{"compound": "MgNbVO2F8", "space_group": "Cm", "method": "HSE06+D3(BJ)", "calculated electronic band gap [eV]": 4.79}
{"compound": "intermetallic SrMgAu2Sn", "space_group": "I-4m2", "method": "HISS", "calculated electronic band gap [eV]": 0.00}
{"compound": "Zr4C2AsSe", "space_group": "P-6m2", "method": "DFT-HSE06", "calculated electronic band gap [eV]": 0.00}
{"compound": "Nb4ZnGeC2", "space_group": "P-6m2", "system": "in the Nb4AlGeC2 lattice", "method": "DFT (LDA)", "calculated electronic band gap [eV]": 0.00}